DFT results

Q: What does PET-MAD-S 1.6 (machine-learned potential) give for HfRh₃Ta₂Zn₆ in Cmm2?
A: The polycrystalline shear modulus in the Voigt-Reuss-Hill approximation is 52.62 GPa, the E_Hill is 139.3 GPa, the max. Γ phonon freq. (computed cell) is 212.7 1/cm, the ΔE_mix vs. P4mm TaRhZn₂ and P4mm HfRhZn₂ is 12.71 meV per atom, the polycrystalline Poisson's ratio ν (Hill average) is 0.324 and the polycrystalline longitudinal sound velocity is 4.207 km s⁻¹.

Task: estimate the PET-MAD-S 1.6+D3(BJ) (machine-learned potential) result for Al₄Cu₄S₄Se₃Te in P1.
Answer: polycrystalline shear modulus in the Voigt-Reuss-Hill approximation 30.62 GPa, E_Hill 80.84 GPa, max. Γ phonon freq. (computed cell) 431.6 1/cm, ΔE_mix vs. P4̄ CuAlSeS and P4̄ CuAlTeS 4.331 meV per atom, polycrystalline Poisson's ratio ν (Hill average) 0.320 and polycrystalline longitudinal sound velocity 5.130 km s⁻¹

Q: What does PET-MAD-S 1.6 (machine-learned potential) give for IrRhSiZn in F4̄3m?
A: The polycrystalline shear modulus in the Voigt-Reuss-Hill approximation is 85.81 GPa, the E_Hill is 228.7 GPa, the stiffness matrix element C11 is 328.6 GPa, the stiffness matrix element C12 is 176.8 GPa, the stiffness matrix element C44 is 93.13 GPa and the polycrystalline Poisson's ratio ν (Hill average) is 0.332.

Q: What does HSE06 give for O₃SbSc in R3m?
A: The polycrystalline shear modulus in the Voigt-Reuss-Hill approximation is 36.12 GPa, the E_Hill is 95.08 GPa, the stiffness matrix element C11 is 185.2 GPa, the stiffness matrix element C12 is 93.52 GPa, the stiffness matrix element C13 is 40.88 GPa and the stiffness matrix element C33 is 106.8 GPa.

Task: estimate the SevenNet-l3i5 (machine-learned potential) result for Au₂NiPd₃Zn₂ in Fmmm.
Answer: polycrystalline shear modulus in the Voigt-Reuss-Hill approximation 42.74 GPa, E_Hill 117.3 GPa, max. Γ phonon freq. (computed cell) 218.7 1/cm, polycrystalline Poisson's ratio ν (Hill average) 0.372, polycrystalline longitudinal sound velocity 4.122 km s⁻¹ and transverse acoustic velocity vT in polycrystalline form 1.863 km s⁻¹

Q: What does MACE-MPA-0 (machine-learned potential) give for Nb2FeNiSn2 in I-42d?
A: The polycrystalline shear modulus in the Voigt-Reuss-Hill approximation is 77.20 GPa, the E_Hill is 202.3 GPa, the stiffness matrix element C11 is 287.4 GPa, the stiffness matrix element C12 is 120.3 GPa, the stiffness matrix element C13 is 121.6 GPa and the stiffness matrix element C33 is 298.9 GPa.

Q: What does SevenNet-0 (machine-learned potential) give for Bi₂CaNbO₈ in Cmmm?
A: The polycrystalline shear modulus in the Voigt-Reuss-Hill approximation is 54.83 GPa, the E_Hill is 141.8 GPa, the polycrystalline Poisson's ratio ν (Hill average) is 0.293, the polycrystalline longitudinal sound velocity is 5.366 km s⁻¹, the transverse acoustic velocity vT in polycrystalline form is 2.901 km s⁻¹ and the Debye characteristic temperature from elastic data is 396.0 K.

Task: estimate the PBEsol result for Cd₂SSe in I4̄2d.
Answer: polycrystalline shear modulus in the Voigt-Reuss-Hill approximation 16.37 GPa, E_Hill 44.81 GPa, stiffness matrix element C11 69.26 GPa, stiffness matrix element C12 50.77 GPa, stiffness matrix element C13 50.83 GPa and stiffness matrix element C33 69.20 GPa